Simulation summary

compound; case; method; remark; intensity-weighted harmonic frequency ΣI_iω_i/ΣI_i [1/cm]
bare Al(111) surface; "band of the symmetric C-H stretch of CH3 bonded to N (mixed with the antisymmetric C-H stretch of CH3 bonded to N; 8 modes per cell) at the reacting site after the step Hf(NMe2)4 → Hf(NMe2)3* + NMe2*, cell area 1.1 nm²"; rev-vdW-DF2; "such values missed their lab check in r2SCAN+rVV10; the product may have lower forms"; 2840
hydroxylated (0001) surface of α-Al2O3 at a bridging OH coverage of 15.3 nm⁻²; "band of the bend of CH bonded to two C and Ru (mixed with the bend of OH bonded to two Al; the 5th highest in wavenumber of 5 such; 5 modes per cell) at the reacting site after the step O-H* + Ru(EtCp)2 → O-Ru(EtCp)* + EtCpH, cell area 1.4 nm²"; r2SCAN+rVV10; "such values missed their lab check in r2SCAN+rVV10; the product may have lower forms"; 810